DFT results

r2SCAN with semicore states predicts that an O atom (bonded to 1 In, 1 Ga and 2 Zn at 1.89 to 2.25 Å) in amorphous InGaZnO4 (cooled at 3 K/ps) (defect-free, quenched sample 2) (remark: such values missed their lab check; a learned potential made the glass) has a quadrupole coupling C_Q of ¹⁷O of -1.88 MHz.